With PET-OMat-S (machine-learned potential), we obtain for the (11-20) surface of InZnVF6 (P312) (8.0 Å film) a γ_surf of 0.40 J/m^2. With EAM (force field), we obtain for the (0001) surface of Co₃Ni₃Pt (P6₃/m, no. 176) (slab thickness = 8.2 Å) a γ_surf of 2.11 J/m^2. With r2SCAN+rVV10, we obtain for the (001) surface of AsIrTe (P2₁3, no. 198) (slab thickness = 6.2 Å) a γ_surf of 1.29 J/m^2. With r2SCAN+D3(BJ), we obtain for the (110) surface of AuCuMgY (F4̄3m, no. 216) (slab thickness = 9.5 Å) a γ_surf of 1.36 J/m^2. With HSE06, we obtain for the (101) surface of Al₃PtRu₂ (P4/mmm, no. 123) (slab thickness = 11.4 Å) (remark: doubtful: it includes the strain energy of another functional's geometry) a γ_surf of 2.64 J/m^2. Calculations on the (100) surface of orthorhombic MgN₂Sn (slab thickness = 14.8 Å) with PET-OMat-S (machine-learned potential) yield a γ_surf of 1.51 J/m^2. Calculations on the (101) surface of B₂BaIr₂ (I4/mmm, no. 139) (slab thickness = 11.1 Å) with HSE06 (remark: doubtful: it includes the strain energy of another functional's geometry) yield a γ_surf of 1.53 J/m^2. With LDA, we obtain for the (110) surface of CoGa₂Ir (P4/mmm, no. 123) (slab thickness = 6.3 Å) (remark: doubtful: it includes the strain energy of another functional's geometry) a γ_surf of 2.13 J/m^2.